| formula | symmetry | case | theory | volume [Å³/atom] |
|---|---|---|---|---|
| Cd6S3Se2Te | P3m1, #156 | +0.75% (0001) biaxial strain | GGA-PBE | 28.9 |
| MgLa2O4 | I4/mmm | +1.6% biaxial strain in the (001) plane | GGA-PBE | 14.2 |